DFT results

Q: What does r2SCAN on r2SCAN+rVV10 geometries give for the adsorbed product of the step O-H* + AlCl3 → O-AlCl2* + HCl on Ge(100)-(2×1), with one OH and one H on each dimer, and every OH on the same side of the row (coverage 0.78 per nm²) (remark: the product may have lower forms)?
A: The shift of the vacuum level by the adsorbate (relative to the adsorbate-free surface) is 0.74 eV.

Task: estimate the r2SCAN on r2SCAN+rVV10 geometries result for intact adsorbed NH3 on hydroxyl-covered monoclinic ZrO2(-111) with a bridging OH density of 4.5 × 10¹⁴ cm⁻² (coverage 0.75 × 10¹⁴ cm⁻²) (remark: a bond of the surface opens).
Answer: shift of the vacuum level by the adsorbate (relative to the adsorbate-free surface) -0.24 eV

Task: estimate the r2SCAN on r2SCAN+rVV10 geometries result for the adsorbed product of the step OH* + H2S → SH* + H2O on hydroxylated rutile SnO2(110), with 4.7 terminal OH and 4.7 bridging OH per nm² (coverage 0.78 per nm²) (remark: the product may have lower forms).
Answer: shift of the vacuum level by the adsorbate (relative to the adsorbate-free surface) 0.05 eV

Task: estimate the r2SCAN on r2SCAN+rVV10 geometries result for reacted ZnEt2 (split into C2H5Zn (on C and Si) and C2H5 (on Si)) on 4H-SiC slab with a bare (11-20) face (coverage 0.93 × 10¹⁴ cm⁻²) (remark: other products may be lower).
Answer: shift of the vacuum level by the adsorbate (relative to the adsorbate-free surface) -1.00 eV

Q: What does r2SCAN on r2SCAN+rVV10 geometries give for the adsorbed product of the step BCl3 → BCl2* + Cl* on pristine (0001) facet of α-phase Al2O3 (coverage 0.73 × 10¹⁴ cm⁻²) (remark: the product may have lower forms)?
A: The shift of the vacuum level by the adsorbate (relative to the adsorbate-free surface) is 0.20 eV.

Q: What does r2SCAN on r2SCAN+rVV10 geometries give for intact adsorbed H2S on fluorinated monoclinic HfO2(001) surface with 7.6 bridging F atoms per nm² (coverage 0.95 × 10¹⁴ cm⁻²) (remark: one of several forms of this termination; the surface is metastable, as it has a lower form)?
A: The shift of the vacuum level by the adsorbate (relative to the adsorbate-free surface) is -0.36 eV.

Task: estimate the r2SCAN on r2SCAN+rVV10 geometries result for intact adsorbed HfCp(NMe2)3 on hydroxylated wurtzite ZnO(0001), with 5.6 bridging OH per nm² (coverage 0.92 per nm²) (remark: the slab has an unscreened polarization field; partly dissociated, with a bond stretched by over 18%; a bond of the surface opens).
Answer: shift of the vacuum level by the adsorbate (relative to the adsorbate-free surface) 1.98 eV

Task: estimate the r2SCAN on r2SCAN+rVV10 geometries result for reacted Si2H6 (split into SiH3 (on Si) and SiH3 (on Ge)) on adsorbate-free (100) surface of Si0.5Ge0.5 with p(2×2)-ordered tilted dimers (coverage 0.82 × 10¹⁴ cm⁻²) (remark: one random arrangement of the alloy; other products may be lower).
Answer: shift of the vacuum level by the adsorbate (relative to the adsorbate-free surface) -0.11 eV

Q: What does r2SCAN on r2SCAN+rVV10 geometries give for the adsorbed product of the step O-Ta(NMe2)4* + H2O → O-Ta(NMe2)3(OH)* + HNMe2 (earlier: Ta(NMe2)5 binds at O-H and loses NMe2 as HNMe2) on amorphous InGaZnO4 with a surface OH density of 6.9 nm⁻² (coverage 0.86 × 10¹⁴ cm⁻²) (remark: one small patch, and a learned potential made the glass; the surface is metastable, as it has a lower form; the product may have lower forms)?
A: The shift of the vacuum level by the adsorbate (relative to the adsorbate-free surface) is -0.44 eV.